Simulation summary

r2SCAN+rVV10 predicts that Li3SbAs2O9 [P-3, no. 147] has a total magnetic moment per atom of 0.00 μ_B/atom.
r2SCAN+U gives Ca2AgCu6Pt7O24 [P-1, no. 2] (remark: the magnetic order is undecided) a total magnetic moment per atom of 0.08 μ_B/atom.
r2SCAN meta-GGA predicts that HgTi2OTe2 [P4/mmm, no. 123] has a total magnetic moment per atom of 0.00 μ_B/atom.
In the lab, LuFeO3 (Pnma) shows a saturation moment per atom of 0.0108 μB (orthoferrite, in a saturating field, weak ferromagnetic moment of canted antiferromagnet). r2SCAN+U gives orthorhombic LuFeO3 a total magnetic moment per atom of 0.00 μ_B/atom.
r2SCAN+rVV10 gives Be7P3ON9 [Pmm2, no. 25] a total magnetic moment per atom of 0.00 μ_B/atom.
r2SCAN meta-GGA predicts that Sr3Ca3RhPd2 [P-62m] has a total magnetic moment per atom of 0.00 μ_B/atom.
r2SCAN meta-GGA predicts that Yb2Zr4Nb4C9 [R-3m, no. 166] has a total magnetic moment per atom of 0.00 μ_B/atom.
r2SCAN meta-GGA predicts that Sc8Ag4Ga3Sn [Pm-3m] has a total magnetic moment per atom of 0.00 μ_B/atom.
HSEsol predicts that Li2CaZrF8 [I-4, no. 82] has a total magnetic moment per atom of 0.00 μ_B/atom.
r2SCAN+U+rVV10 predicts that Cu2O3 [Fdd2] has a total magnetic moment per atom of 0.00 μ_B/atom.
r2SCAN+rVV10 gives CdZnSeS [Pmc21, no. 26] a total magnetic moment per atom of 0.00 μ_B/atom.
r2SCAN meta-GGA predicts that MgAg6In [P4/mmm] has a total magnetic moment per atom of 0.00 μ_B/atom.